Q: What does r2SCAN+rVV10 with HSE06 band edges give for Pmmn RuB2(100) on C2/c Y2SiO5(11-1) (remark: this method failed a lab check: a barrier's change between two metals on one substrate)?
A: The electron barrier height is 2.37 eV and the hole barrier height is 4.19 eV.

Q: What does r2SCAN+rVV10 with HSE06 band edges give for P63/mcm Mn5Ge3(0001) on P-3m1 ZrS2(0001) (remark: this method failed a lab check: a barrier's change between two metals on one substrate)?
A: The electron barrier height is 0.232 eV and the hole barrier height is 1.44 eV.

Q: What does r2SCAN+rVV10 with HSE06 band edges give for R-3c AlF<sub>3</sub>(11-20) covered by P2<sub>1</sub>/m MoTe<sub>2</sub>(001) (remark: this method failed a lab check: a barrier's change between two metals on one substrate)?
A: The electron barrier height is 1.40 eV and the hole barrier height is 9.35 eV.

Q: What does r2SCAN+rVV10 with HSE06 band edges give for F-43m VFeSb(110) covered by Pm-3m LaPb<sub>3</sub>(110) (remark: this method failed a lab check: a barrier's change between two metals on one substrate)?
A: The electron barrier height is 0.726 eV and the hole barrier height is 0.719 eV.

Task: estimate the r2SCAN+rVV10 with HSE06 band edges result for F-43m CdTe(110) covered by Pm-3m HoRh(110) (remark: this method failed a lab check: a barrier's change between two metals on one substrate; 4f levels left out).
Answer: electron barrier height -0.00198 eV and hole barrier height 1.29 eV

Task: estimate the r2SCAN+rVV10 with HSE06 band edges result for Fm-3m CaF<sub>2</sub>(111) covered by P6<sub>3</sub>/mmc Ru(0001) (remark: this method failed a lab check: a barrier's change between two metals on one substrate).
Answer: electron barrier height 3.38 eV and hole barrier height 6.12 eV

Q: What does r2SCAN+rVV10 with HSE06 band edges give for Zr(0001)/CaF<sub>2</sub>(110) (fluorite type)?
A: The electron barrier height is 2.85 eV.

Q: What does r2SCAN+rVV10 with HSE06 band edges give for Al(111)/Al<sub>2</sub>O<sub>3</sub>(01−12) (corundum structure)?
A: The electron barrier height is 3.14 eV.
Experiment gives Al on Al2O3 a Schottky barrier for electrons of 1.49 eV (film, 298 K, evaporated oxide, base electrode interface, photoemission).

Task: estimate the r2SCAN+rVV10 with HSE06 band edges result for Fm-3m CdF<sub>2</sub>(111) covered by Im-3m K(111) (remark: this method failed a lab check: a barrier's change between two metals on one substrate).
Answer: electron barrier height -0.0821 eV and hole barrier height 5.31 eV

Task: estimate the r2SCAN+rVV10 with HSE06 band edges result for the 1T-TaSe<sub>2</sub>/monolayer arsenene junction (remark: this method failed a lab check: a barrier's change between two contacts, against spectra).
Answer: electron barrier height 1.25 eV and hole barrier height 0.852 eV

Task: estimate the r2SCAN with HSE06 band edges result for Y on BAs(110) (remark: this method failed a lab check: a barrier's change between two contacts on one III–V crystal; this method failed a lab check: a barrier's change between two nitrides or other such compounds on Si or Ge).
Answer: electron barrier height 1.52 eV and hole barrier height 0.245 eV

Task: estimate the r2SCAN+rVV10 with HSE06 band edges result for F-43m ZnSe(110) covered by Fm-3m TaC(100) (remark: this method failed a lab check: a barrier's change between two metals on one substrate).
Answer: electron barrier height 0.826 eV and hole barrier height 1.52 eV